RPBE-D3//r2SCAN+rVV10 run on O2 adsorbed at the a-Al2O3 surface with an F density of 7.2 per nm², coverage 0.90 per nm², intact (remark: not checked against measurements; one small patch, and a learned potential made the glass; the surface is metastable, as it has a lower form) finished: electronic adsorption energy ΔE_ads, exothermic negative = -0.14 eV
rev-vdW-DF2//r2SCAN+rVV10 run on otherwise H-covered Ge(001)-2×1, reaction Si2H6(g) → SiH3* + SiH3* (dissociative adsorption; SiH3 goes to the Ge atom and SiH3 to the Si atom) at the two atoms of one dimer (bare Ge and bare Si), 2.56 nm² cell (remark: r2SCAN+rVV10 missed its lab check on barriers) finished: forward reaction barrier from the adsorbed state = 0.75 eV, ETS relative to separated reactants = 0.27 eV, barrier for the reverse reaction = 2.29 eV, overall energy barrier (largest rise from any state to a later one) = 0.75 eV
r2SCAN run on a-InGaZnO4 at a low density of 4.75 g/cm³, In atom (bonded to 4 O; 3.24 Å from the defect) at interstitial H (charge -1; as H on metal; nearest metals Zn at 1.6 Å, In at 2.1 Å, Zn at 2.1 Å, Ga at 3.0 Å and In at 3.2 Å) (remark: such values missed their lab check, which had only other elements; a learned potential made the glass; usually not the lowest form at this charge) finished: ¹¹⁵In quadrupolar coupling constant C_Q = -324 MHz, electric field gradient asymmetry parameter = 0.48
harmonic transition-state theory on rev-vdW-DF2 run on Cl-elimination step SiClN(C(CH3)(NCH3))(CH3)(ad) → SiN(C(CH3)(NCH3))(CH3)(ad) + Cl(ad) on the Ru/Si termination of CsCl-structure RuSi(110) (remark: this method missed its lab check on barriers; the surface itself rearranges; a lower minimum than the products' lies just after the saddle) finished: log10(k_rev/s⁻¹) at 300 °C, per site at unit coverages = 11.2
RPBE on rescaled r2SCAN geometries run on TiN (titanium nitride) (Fm-3m, cubic), free-standing 0.64 nm thick (100) film, 3 atomic layers, with 5.6 F atoms/nm² adsorbed in an ordered layer on the top face, 300 K, current along [001] (remark: not checked against measurements) finished: G_ball/W (ΔEF = -0.2 eV) = 7.03 G₀/nm, G_ball/W (ΔEF = -0.1 eV) = 6.81 G₀/nm, G_ball/W (ΔEF = +0.1 eV) = 6.88 G₀/nm, G_ball/W (ΔEF = +0.2 eV) = 7.96 G₀/nm
HSE06 on r2SCAN+rVV10 geometries run on polar orthorhombic (Pca21) Hf0.5Zr0.5O2 with Ge on 6.25% of the cation sites, (001) film at +1% biaxial strain, one quasi-random Hf15Zr15Ge2O64 cell (remark: not checked against measurements) finished: theoretical energy band gap (counting any defect levels) = 5.59 eV
r2SCAN run on tetragonal (P42/nmc) Hf0.5Zr0.5O2 with Ca on 3.12% of the cation sites and compensating vacancies on 1.56% of the O sites, clamped to the polar phase's (001) plane at -3% biaxial strain, in its own lowest orientation, one quasi-random Zr16Hf15CaO63 cell (remark: not checked against measurements) finished: shortest pseudocubic lattice parameter = 4.904 Å, length of the middle pseudocubic axis = 5.111 Å, max(apc, bpc, cpc) = 5.253 Å
RPBE//r2SCAN+rVV10 run on bare Si(001)-2×1 surface, reaction PH3(g) → PH2* + H* (dissociative adsorption; PH2 goes to the Si atom and H to the As atom) at the two atoms of one dimer (bare Si and bare As), 2.36 nm² cell (remark: r2SCAN+rVV10 missed its lab check on barriers; a higher saddle may lie on the way) finished: ETS relative to separated reactants = 0.49 eV, barrier for the reverse reaction = 1.09 eV
PBEsol run on C segregant at the Ti-terminated Mo(110)/TiN(111) coincidence interface, one solute atom per 0.98 nm², matched at 14:13 surface cells, rotated by 0.8°, TiN strained by 0.2% and -2.7% (remark: the same calculation in r2SCAN missed its lab check; an idealized interface, with no sites tried inside the TiN) finished: free-surface minus interface segregation energy per solute atom (Rice-Wang, negative = embrittling), with the solute on the Mo fracture surface = 0.77 eV
r2SCAN run on P at the Σ7 (321)[-111] symmetric tilt grain boundary in fcc Ir, most stable site, one solute atom per 0.83 nm² finished: distance between the phosphorus solute and its closest iridium neighbor = 2.33 Å, Bader charge of solute P = 0.24 e, atomic volume of the P solute (Voronoi) = 15.2 Å^3
LAK on r2SCAN geometries run on amorphous In-Ga-Zn oxide (In:Ga:Zn = 1:1:2), O atom (bonded to 2 Ga and 1 Zn; 3.19 Å from the defect) at interstitial H (charge -1; as a hydroxyl; nearest metals Ga at 2.5 Å, In at 2.7 Å, Ga at 2.8 Å, In at 3.0 Å and Zn at 3.1 Å) (remark: such values missed their lab check; a learned potential made the glass; the structure isn't a minimum in HSE06; metals trap two of the electrons, and in HSE06 such forms are almost never as stable as charge +1; includes a lasting rearrangement of the glass) finished: NQCC C_Q for ¹⁷O = 5.67 MHz
RPBE ΔSCF on r2SCAN+rVV10 geometries run on adsorbate-free Cu(111), Si atom (bonded to 2 H and 2 Cl, and to 2 Cu of the surface) of intact adsorbed SiH2Cl2, coverage 1.14 per nm² (remark: not checked against measurements) finished: binding-energy shift ΔEB of the Si 2p3/2 level from that of Si bound to 2 H and 2 Cl in gaseous SiH2Cl2 after addition of the adsorbate-free surface's work function φ = -2.73 eV
HSE06 on r2SCAN geometries run on β-Ga2O3 (space group C2/m) doped with 9.5×10²⁰ cm⁻³ Al substituting for 2.5% of the Ga, periodic array of neutral dopants, site beside 6 O, at the undoped r2SCAN lattice, site symmetry m, no spin-orbit coupling (remark: not checked against measurements; another form is close in energy, and other methods may prefer it) finished: doped-to-undoped conduction band velocity ratio at the filling level for one electron per dopant, corrected for supercell band folding = 0.99, Bloch spectral weight of the unfolded CB where EF would lie if each dopant donated one electron = 100 %, Al contribution to the conduction band at the energy reached by filling it with one electron per dopant = 0.4 %, site-projected conduction-band weight (replaced atom, before doping, at the level reached with one electron per dopant) = 1.3 %
r2SCAN run on Mn at the Σ19 (116)[1-10] symmetric tilt grain boundary in bcc Mo, substituting on the most open Mo site, one solute atom per 0.61 nm² (remark: this method missed its lab check) finished: E_seg vs. substitutional solute in bulk Mo (E_seg < 0: segregation favored) = -0.33 eV
r2SCAN on PBEsol geometries run on W (tungsten) (Im-3m, cubic), randomly placed Al atoms on W sites, 6.0 per 100 lattice sites finished: density of states at the Fermi level = 0.39 states/(eV atom)
r2SCAN run on amorphous Ga-Zn mixed oxide with a molar Ga-to-Zn ratio of 2:1, Ga atom (bonded to 4 O; 2.62 Å from the defect) at interstitial H (charge -1; as a hydroxyl; nearest metals Ga at 2.4 Å, Ga at 2.4 Å, Ga at 2.5 Å, Ga at 2.5 Å and Ga at 2.6 Å) (remark: such values missed their lab check; a learned potential made the glass; metals trap two of the electrons, and in HSE06 such forms are almost never as stable as charge +1) finished: nuclear quadrupole coupling constant C_Q of ⁷¹Ga = -14.7 MHz, electric field gradient asymmetry parameter = 0.65
CCSD(T)//PBE0-D3(BJ) run on gas-phase reaction GeCl4(OH2) → GeCl4 + H2O (remark: not checked against measurements; a ligand is only loosely held) finished: bond strength as the dissociation enthalpy at T = 298 K = 4.6 kJ mol⁻¹
r2SCAN-D4//ωB97X-D3(BJ) run on the gas-phase dissociative electron attachment e⁻ + LiH → Li⁻ + H (remark: not checked against measurements) finished: 0 K thermochemical threshold energy = 1.84 eV
PBEsol on HSE06 geometries run on HfO2/nitrided SiO2 on Si(001), Si dangling bond (backed by two Si and one O) (charge 0; spin moment 1 μB; 0.4 Å into the Si from the Si/SiO2 interface at the channel's upper face; nearest its centre are Si at 0.0 Å, O at 1.7 Å and Si at 2.3 Å) in a stack (remark: atoms' shifts narrowly missed their lab check; one small model of the interface) finished: defect-induced initial-state ΔEB(Si 2p) for one atom at a distance of 3.7 Å from the defect center = 0.02 eV, defect-induced initial-state ΔEB(Si 2p) for one atom at a distance of 3.8 Å from the defect center = 0.00 eV, defect-induced initial-state ΔEB(O 1s) for one atom at a distance of 3.9 Å from the defect center = 0.00 eV, defect-induced initial-state ΔEB(Si 2p) for one atom at a distance of 3.9 Å from the defect center = -0.01 eV, defect-induced initial-state Si 2p binding-energy shift averaged over 2 atoms 4.0 Å from the defect center = 0.01 eV, defect-induced initial-state ΔEB(O 1s) for one atom at a distance of 4.0 Å from the defect center = 0.01 eV
r2SCAN run on interstitial C defect in the near-interface region of a SiO2/4H-SiC(1-100) stack, 0.2 Å into the 4H-SiC from interface 1, bonded to 1 C + 1 O at charge +2, bonded to 1 C + 1 O + 1 Si at charge -4 (remark: one site in one model; shallow levels aren't counted; includes a wider rearrangement of the stack; probably a metastable form; its depth differs with its charge) finished: lowest-formation-energy charge state with the Fermi level at the valence band edge of 4H-SiC = 2 e, q at EF = E_CBM (4H-SiC) = -3 e
PBEsol on r2SCAN geometries run on AlIr (Pm-3m, cubic), Pd on Al's site at the antiphase boundary on (110), with a shift of 1/2[1-11], after sliding sideways from the ideal structure (remark: not checked against measurements; the reference site may not be converged) finished: segregation energy at the site closest to the fault plane (negative = bound) = 0.193 eV
r2SCAN run on ZrO2 in the antipolar Pbca structure, dual-substituted on the cation sublattice with 12.5% Gd and 12.5% Nb, stress-free, one quasi-random Zr24Gd4Nb4O64 cell (remark: not checked against measurements) finished: relative energy (polar Pca2_1 phase = 0) = -3.2 meV per formula unit
HSE06 run on 2H-tungsten disulfide, Sc replacing W (ScW) (remark: less sure for a partly filled d or f shell; not checked against measurements) finished: (-1/-2) level relative to the valence band maximum = 0.97 eV, (-1/-2) level's depth below the conduction band minimum = 0.62 eV
rev-vdW-DF2 on r2SCAN+rVV10 geometries run on amorphous As2Se3 network, reaction As-Se + H2O → As-OH + H-Se of one molecule with one As-Se bond, at one 2.4 Å bond picked as typical, with the attacked As bonded to 3 Se, and the leaving Se to 1 Se and 1 As at an angle of 97° to the bond (remark: not checked against measurements; a learned potential made the glass) finished: E(pre-reaction complex) − E(empty glass) − E(free molecule) = -0.49 eV
r2SCAN+rVV10 run on single Ca atom on freestanding GaSe monolayer with one Se vacancy in the top Se layer, where it lands from above finished: Bader charge on the Ca atom = 1.47 e, Hirshfeld spin moment of Ca = 0.00 μB, total spin magnetic moment = 0 μB, closest Ca–Se distance = 2.69 Å, closest Ca–Ga distance = 2.90 Å
HSE06 run on 4H-SiC (P63mc), interstitial B finished: minimum B–C interatomic distance in charge state -1 = 1.45 Å
r2SCAN+rVV10 run on amorphous SiN:H network in which H makes up 20% of the atoms (Si44N62H26 cell), one CH4 molecule, at one cell's bottleneck, in a ring of 6 Si and 6 N atoms, centred 0.89 Å from the nearest atom of the undisturbed glass, closest contact H to N 1.86 Å, at the transition state (remark: the glass is a bond-switching model) finished: maximum guest harmonic frequency in the frozen-host approximation = 3410 cm^-1, harmonic vibrational frequency of the guest's 2nd highest mode with the glass atoms frozen = 3310 cm^-1, 3rd highest guest harmonic frequency in the frozen-host approximation = 3090 cm^-1, harmonic vibrational frequency of the guest's 4th highest mode with the glass atoms frozen = 2920 cm^-1, harmonic vibrational frequency of the guest's 5th highest mode with the glass atoms frozen = 1490 cm^-1, harmonic vibrational frequency of the guest's 6th highest mode with the glass atoms frozen = 1480 cm^-1
harmonic transition-state theory on rev-vdW-DF2 run on SiF2N(CH3)2(a) → SiFN(CH3)2(a) + F(a) on the Si-terminated (111) face of CoSi2 (remark: this method missed its lab check on barriers) finished: log10 of the rate constant of the forward reaction in s⁻¹ at 200 °C = 3.5, log10 of the rate constant of the forward reaction in s⁻¹ at 300 °C = 5.2, log10 of the rate constant of the forward reaction in s⁻¹ at 400 °C = 6.4, log10(k_rev/s⁻¹) at 300 °C, per site at unit coverages = 11.4
r2SCAN+rVV10 run on yttrium and niobium co-doped HfO2, monoclinic P21/c polymorph, 6.25% and 6.25% of cation sites respectively, clamped to the polar phase's (001) plane at +2% biaxial strain, in its own lowest orientation, one quasi-random Hf28Y2Nb2O64 cell finished: Y effective coordination number = 6.7, mean interatomic distance from Y to its bonded neighbors = 2.244 Å, Hf effective coordination number = 6.7, mean interatomic distance from Hf to its bonded neighbors = 2.124 Å, Nb effective coordination number = 6.3, mean interatomic distance from Nb to its bonded neighbors = 2.037 Å
r2SCAN run on amorphous In-Ga mixed oxide with a molar In-to-Ga ratio of 1:1, O atom (bonded to 3 In and 1 Ga; 3.53 Å from the defect) at an O vacancy holding one H (charge +1; as H on metal; the missing O was bonded to 1 In and 2 Ga; nearest metals Ga at 1.7 Å, In at 2.2 Å, Ga at 2.8 Å, In at 3.4 Å and Ga at 3.6 Å) (remark: not checked against measurements; a learned potential made the glass; includes a lasting rearrangement of the glass; without the cell's charged background, about 0.2 eV higher per unit of positive charge; with the core hole its sign may differ) finished: initial-state ΔBE(O 1s) vs. the O mean in the defect-free film = -0.02 eV, initial-state O 1s core-level shift (CLS) from the same atom's binding energy in the pristine structure = -0.21 eV
HSE06 at r2SCAN's lattice run on wurtzite gallium nitride (P6_3mc, hexagonal), Fe–N complex (Fe_Ga–N_i), charge -1, Cs symmetry, local vibrational mode: the 3rd highest of 3, in a phonon gap (remark: its lab check passed, but had no case like this) finished: harmonic wavenumber ν̃ = 471 cm^-1
r2SCAN+rVV10 run on H/Si(110) surface, H-covered everywhere but the reaction site, reaction SiH3CH3(g) → SiH2CH3* + H* (dissociative adsorption) at two bonded surface atoms (bare Si and bare Si), 1.25 nm² cell (remark: this method missed its lab check on barriers) finished: forward reaction barrier from the adsorbed state = 0.36 eV, ETS relative to separated reactants = -0.15 eV, barrier for the reverse reaction = 2.25 eV, overall energy barrier (largest rise from any state to a later one) = 0.36 eV